* a shorted capacitor of wurtzite Al0.67Sc0.33N (0001) between Ti-ended TiN(111) electrodes, 8 cation planes thick, ordered alloy with zigzag chains of the rarer cation, rock-salt TiN strained to fit the film, abrupt single-domain model, with 2/3 N added for each outermost cation at its top interface, polarized toward the top interface, at the interface that the polarization points toward: r2SCAN+rVV10 (remark: not checked against measurements; the electrode is strained by up to 5.6%) surface density of contacts between the film's Sc and the electrode's Ti 10.9 per nm², length of the shortest contact between scandium in the film and titanium in the electrode 3.20 Å, mean separation of film Sc and electrode Ti atoms in contact across the interface 3.37 Å